Simulation summary

formula & space group & theory & remark & highest zone-center phonon [cm-1] \\
\hline
rock-salt scandium monosulfide & #225 & PET-OMAD-S (machine-learned potential) & without LO-TO splitting & 332 \\